First-principles data

- the aqueous equilibrium [VO3(OH)]²⁻ ⇌ [VO4]³⁻ + H⁺: ωB97M-V/SMD//B3LYP-D4 with no outer waters and a literature proton hydration energy (remark: this method missed its lab check; the method's mean absolute error on like measurements is 4.1 log units) acidity constant pK_a at 25 °C 24.1, ΔG° of reaction at 25 °C 137.7 kJ/mol
- gaseous SOF, name: fluorooxosulfur: CCSD(T)//ωB97X-D3(BJ) (remark: not checked against measurements) IE_v 9.92 eV, adiabatic IE 9.72 eV, vertical first electron affinity 0.99 eV, first VDE of the corresponding monoanion 1.62 eV
- gas-phase reaction GeH₄ + HCOOH → GeH₃OCHO + H₂: transition-state theory with Eckart tunneling on PBE0-D3(BJ)//ωB97X-D3(BJ) (remark: the same calculation in ωB97M-V missed its lab check on rates) log₁₀ of the rate coefficient in cm³ molecule⁻¹ s⁻¹ at 100 °C in the high-pressure limit -33.0, log₁₀ of the rate coefficient in cm³ molecule⁻¹ s⁻¹ at 200 °C in the high-pressure limit -28.7, log₁₀ of the rate coefficient in cm³ molecule⁻¹ s⁻¹ at 300 °C in the high-pressure limit -25.9, log₁₀ of the rate coefficient in cm³ molecule⁻¹ s⁻¹ at 400 °C in the high-pressure limit -23.9
- La-doped polar orthorhombic Hf₀.₅Zr₀.₅O₂ (Pca2₁) with La on 6.25% of cation sites and charge-compensating vacancies on 1.56% of O sites, (001) film with εxx = εyy = +3% in the film plane, one quasirandom Hf₁₅Zr₁₅La₂O₆₃ supercell, monodomain, index 1 for the long axis, index 3 for the polarization direction relative to fluorite: r2SCAN+rVV10 clamped-ion contribution to the piezoelectric constant e33 0.52 C/m², internal-strain contribution to the piezoelectric constant e33 -3.18 C/m², frozen-ion elastic constant C33 393 GPa
- hydroxylated monoclinic HfO2(-111), with 2.3 terminal OH and 2.3 bridging OH per nm², band of the bend of OH bonded to Hf (one mode per cell) at the reacting site before the step (O)2HfCl2* + H2O → (O)2HfCl(OH)* + HCl (earlier: HfCl4 binds at O-H and loses Cl as HCl, then the grafted group loses Cl as HCl to another O-H), 1.3 nm² cell: r2SCAN+rVV10 relative contribution of the named vibration to the band 74 %
- layered hexagonal (held flat) AlN with B on 4.17% of the cation sites, clamped to the wurtzite phase's (0001) plane at +3% biaxial strain, one quasi-random Al46B2N48 cell: r2SCAN+rVV10 (remark: not checked against measurements) cell parameter a 3.175 angstrom, unit-cell parameter c 4.308 angstrom
- H_i in a-In-Ga-Zn-O (In:Ga:Zn = 2:2:1): r2SCAN + transition-state theory (remark: a learned potential made the glass; the activation energy is too high, to judge by measurements) sample-to-sample σ of the diffusion activation energy Ea(D), charge +1, temperature range 100–400 °C 0.08 eV
- gaseous BBr3(PMe3)⁻, doublet, in loosely held pieces, anion of: tribromo(trimethylphosphine)boron: ωB97X-D3(BJ) zero-point vibrational energy 3.299 eV
- titanium diboride in P6/mmm, interstitial Si diffusion: PBEsol on r2SCAN geometries (remark: not checked against measurements; may not be converged with the cell's size) solution energy at the highest saddle point, relative to bulk Si 11.28 eV
- SiMe3Cl adsorbed on bare β-Si3N4(0001), molecular adsorption, coverage 0.67 nm⁻²: ωB97M-V//r2SCAN+rVV10 (remark: not checked against measurements; the surface is metastable, as it has a lower form; at best metastable, as a reacted form is lower in r2SCAN+rVV10) electronic adsorption energy ΔE_ads, exothermic negative -1.36 eV
- interstitial O in amorphous InGaZnO4 (cooled at 270 K/ps), at a site where it rests at charge 0 as a peroxide ion, with O bonded to Zn at 2.00 Å, In at 2.09 Å, and O bonded to In at 2.12 Å, Zn at 2.27 Å, Zn at 2.32 Å: HISS (remark: a learned potential made the glass; not checked against measurements, and a related check on crystals missed; one site in one model; includes a lasting rearrangement of the glass) transition level (2-/0) below Ec 1.46 eV, transition level (2-/0) above Ev 1.68 eV
- gaseous Sc(vinyl)3: PBE0-D3(BJ) dipole moment 0.56 D, orbital energy of the HOMO -6.95 eV, calculated HOMO-LUMO energy gap 5.79 eV, vibrational zero-point energy 318.3 kJ/mol, absolute entropy at 298 K (standard state) 417 J/(mol K), harmonic ν̃ of the most intense IR band 575 cm-1
- oxidation of the Si-Si bond in the silicon cluster model SiH(SiH₃)₂-SiH₃ by aqueous H₂O₂/HF, 3 extra waters included explicitly, relative to the preassociated etchant at 1 M, multistep oxidation path: LC-ωPBE-D3(BJ)/SMD//B3LYP-D4 (remark: this method missed its lab check; the change with temperature is unreliable) base-10 logarithm of the per-bond Eyring rate in s⁻¹ at 80 °C and a pre-associated etchant concentration of 1 mol L⁻¹ -9.6
- Zn substituting for Al at the Σ5 (210)[001] symmetric tilt grain boundary in L12 Al3Sc, 2.68 solute atoms per nm²: LAK + Landauer transport (remark: the same calculation in r2SCAN missed its lab check on pure metals' clean boundaries; may not be converged) solute-induced increase in specific grain boundary resistance 0.34 fΩ m², area-normalized resistance 1.91 fΩ m², electron reflection coefficient R (mean) 52.3 %, Landauer conductance per unit area 0.2742 ×10¹⁵ S/m²
- oxygen vacancy near the a-SiO₂/a-InGaZnO₄ interface (model 2), 0.4 Å from interface 1 in a-SiO₂, coordinated by 2 In and 1 Si: TASK (remark: one site in one model; includes a wider rearrangement of the stack; the same calculation in HSE06 missed its lab check) effective correlation energy U for defect charge q = +1 -0.37 eV
- AlN(101̄0) with NH₂ on every surface Al and H on every surface N, one per atom, reaction N-H* + AlMe2(OiPr) → N-AlMe(OiPr)* + CH4 (first ligand exchange), A = 0.93 nm² per surface cell: rev-vdW-DF2//r2SCAN+rVV10 (remark: not checked against measurements; other bonds change too) reaction energy with both reactants and products at infinite separation -2.22 eV, energy change from separated reactants to products still adsorbed on the surface -2.41 eV, desorption energy of the gas-phase product 0.19 eV
- BPSG (Si₂₈B₆P₄O₇₅ model, Si:B:P = 14:3:2), reaction P-O + NH3 → P-NH2 + H-O of one molecule with one P-O bond, one representative bond, r = 1.57 Å, attacked atom P (neighbors O ×4), leaving atom O (neighbors P ×1, Si ×1, bond angle 138°): r2SCAN+rVV10 (remark: the glass is a bond-switching model; the highest of 2 saddles; the H passes by way of another atom; a higher saddle may lie on the way) zero-point vibrational energy (ZPVE) correction to the saddle-point energy relative to the free molecule and the gas-free glass 0.02 eV
- rutile germanium(IV) oxide in P4₂/mnm, substitutional Na impurity at the Ge site: hybrid DFT (HSE06) (remark: a charge may not be stable) ZPL energy for electron capture by the -2 charge state 2.40 eV, Franck-Condon shift dFC for capture of an electron by a center of charge -2 1.43 eV, mean phonon energy ħω for electron capture at q = -2 60 meV, lower limit on the Huang–Rhys factor for electron capture by a center of charge -2 23.7, classical CC-diagram barrier to nonradiative electron trapping by a defect of charge -2 0.17 eV, PL peak position for radiative electron capture by the -2 charge state 0.97 eV
- barium–tantalum neutral-atom pair in isolation, lowest-energy electronic solution found, head-on encounter, energy as ECM: scalar-relativistic PBE0 (remark: not checked against measurements) apsis of the collision at 300 eV 1.010 angstrom, apsis of the collision at 1000 eV 0.754 angstrom, apsis of the collision at 3000 eV 0.556 angstrom
- the reaction CH3C(CH2)CH3* → CH3C(CH2)CH2* + H* on Mo(111): r2SCAN+rVV10//rev-vdW-DF2 (remark: not checked against measurements) energy of reaction with all species adsorbed separately -0.46 eV
- ScNiAl₂ in Cmcm, monocrystalline with (011) top facet, current flow in the plane of that facet and normal to [100], zero surface specularity: r2SCAN + a Boltzmann size-effect model (remark: not checked against measurements; its bulk resistivity comes from a calculation that missed its lab check) resistivity of a 5 nm wide square wire at 295 K 68.2 μΩ cm, resistivity of a 10 nm wide square wire at 295 K 44.5 μΩ cm, resistivity of a 20 nm wide square wire at 295 K 32.8 μΩ cm
- amorphous In-Ga-Zn oxide (In:Ga:Zn = 4:1:1), In atom (bonded to 6 O at 2.11 to 2.46 Å), defect-free, quenched sample 3: HSE06 on r2SCAN geometries (remark: such values missed their lab check, which had only other elements; a learned potential made the glass) quadrupole coupling constant C_Q of ¹¹⁵In 274 MHz
- gas-phase oxidative addition Ru(PhEt) + HCl → RuH(PhEt)Cl, PhEt: ethylbenzene: ωB97X-D3(BJ) d(Cl–H) of the reacting bond in the second reactant 1.28 angstrom, Mayer bond order (MBO) of the reactive Cl–H bond in the second reactant 0.99, charge on the chlorine centre in the second reactant by Hirshfeld partitioning -0.13 e
- Ti(CH3CH(CH3)O)3(CH3C(CH3)O) adsorbed on N/Ti-terminated TiN(100): rev-vdW-DF2 longest intra-adsorbate C-O bond length 1.43 angstrom, internal Ti-C bond length of the adsorbate 2.41 angstrom
- surface-bound Ta(CH₃) on silicon-terminated TaSi₂(101̄2): optB88-vdW//rev-vdW-DF2 (remark: the same calculation in rev-vdW-DF2 missed its lab check) formation energy E_f with respect to solid tantalum and gaseous CH₄ and H₂ 0.51 eV
- atomic chlorine on the bare TaC(100) surface, θ = 0.78 nm⁻²: r2SCAN+rVV10 total Bader charge summed over the adsorbate atoms, net of nuclear charge -0.67 e, adsorbate-induced work function change 0.55 eV, absolute Hirshfeld spin moment of the adsorbate 0.00 Bohr magnetons
- amorphous InGaZnO_x (In/Ga/Zn molar ratio 1/3/6), O atom (bonded to 2 Ga and 2 Zn; 2.80 Å from the defect) at an O vacancy holding two H (charge 0; as two H on metals; the missing O was bonded to 1 Ga and 3 Zn; nearest metals Ga at 1.9 Å, Zn at 2.0 Å, Zn at 2.0 Å, Zn at 2.3 Å and Ga at 3.4 Å): LAK on r2SCAN geometries (remark: such values missed their lab check; a learned potential made the glass; the sign means little, as η is near 1) ¹⁷O C_Q -2.62 MHz
- single Pb atom on free-standing monolayer 1H-MoS₂ with a single Mo vacancy: rev-vdW-DF2 on r2SCAN+rVV10 geometries (remark: the same calculation in r2SCAN+rVV10 missed its lab check) binding energy at the most stable site, relative to the free atom (positive = bound) 3.86 eV, energy at the top of the pass-through barrier, relative to the atom far from the sheet -2.64 eV, ΔE_min (ref. adatom on pristine sheet) -2.70 eV, energy relative to an adatom on the pristine sheet at the transition state for passing through -1.47 eV
- A15 Nb3Pt in Pm-3n, r2SCAN structure: r2SCAN with spin–orbit coupling (remark: the lattice has imaginary phonons at 295 K in one or more functionals) mean Fermi velocity vF 1.91 ×10⁵ m/s
- pristine Cu(111), reaction [C4H9S]* + Zr(NMe2)4 → NMe2* + [C4H9S]Zr(NMe2)3 (Zr(NMe2)4 = tetrakis(dimethylamido)zirconium) at a full inhibitor layer of butanethiol (bound by BuSH → C4H9S* + ½ H2; 6.1 per nm²), less one molecule per cell,, A = 1.48 nm² per cell: rev-vdW-DF2//r2SCAN+rVV10 (remark: not checked against measurements; a higher saddle may lie on the way; a surface atom is drawn up, over an unknown barrier; an inhibitor lifts off the surface, over an unknown barrier; from a constrained structure, not a true saddle; the true top may be higher) transition-state level, with the zero of energy at the separated reactants 2.16 eV, reaction barrier from the adsorbed state 2.70 eV
- AlSb in F-43m, interstitial Mg: r2SCAN+rVV10 with HSE06 band edges (remark: a lower state may be missing; the guest may have taken a host atom's site) zero-phonon line for hole capture in charge state 0 0.91 eV, structural relaxation energy after a defect of charge 0 captures a hole 0.47 eV, emission bandwidth at room temperature for hole capture by a center of charge 0 0.37 eV
- a bilayer of MoSSe (S-Mo-Se from the bottom) on MoSSe (Se-Mo-S from the bottom) in AbA BaB stacking, sites lettered from the bottom, anions in capitals: rev-vdW-DF2 (remark: not checked against measurements; sensitive to the choice of valence shells) van der Waals gap (distance between facing atomic planes) 3.029 angstrom